Computed values

Crystal  Case  Method  Remark  Result
α-cristobalite SiO2(101) with 4.9 single silanols per nm²  band of the O-H stretch of weakly hydrogen-bonded OH bonded to Si (one mode per cell) at the reacting site before the step O-H* + Hf(MeCp)2Me(OMe) → O-Hf(MeCp)2(OMe)* + CH4, 1.6 nm² cell  rev-vdW-DF2  not checked against measurements  IR intensity per cell from the dynamic dipole normal to the surface 17 km/mol
silicon (001) (clean, 2x1 reconstruction)  band of the Si-H stretch of SiH bonded to Ge and two Si (one mode per cell) at the reacting site after the step SiH2Cl2(g) → SiHCl2* + H* (at the two atoms of one dimer (bare Si and bare Ge)), 2.4 nm² surface cell  DFT (PBEsol)  not checked against measurements; the product may have lower forms; rough, from few k-points  I$_{IR}$ per cell (in-plane, x + y) 8.0 km/mol